Simulation summary

formula & space group & system & method & remark & maximum zone-center phonon frequency (no LO-TO splitting) [cm-1] \\
\hline
MoNiAl2 & #225 & +1% (001) biaxial strain & HSE06 & without LO-TO splitting & 329 \\